## clean GaAs(110), reaction SiH3(NiPr2) → SiH3* + NiPr2* (dissociative adsorption), 1.35 nm² surface cell
ωB97M-V//r2SCAN+rVV10 results
remark: not checked against measurements
adsorption energy of the reactant before it reacts (negative values mean binding): -0.86 eV
reaction energy from separated reactants to product: -0.47 eV
energy of the product at the best site found, relative to the separated reactants: -0.54 eV

## Cl-terminated Si(100)-(2×1), one Cl per dimer atom, etch step (*Ge)(*Si)(*SiCl)SiCl + Cl(g) → (*Si)(*SiCl)SiCl2 + *Ge• (Cl• breaking the Si-Ge back bond, from the Si side; Ge in place of one of the site's Si neighbours), 1.18 nm² surface cell
HSE06-D3(BJ)//r2SCAN+rVV10 results
remark: not checked against measurements; without the halogen atom's spin-orbit coupling
ΔE_ads before reaction (negative if bound): -0.18 eV